First-principles data

V₃TaS₄Se₄ in No. 156 was studied in r2SCAN+D3(BJ) (remark: doubtful), where its bulk modulus equals 47 GPa.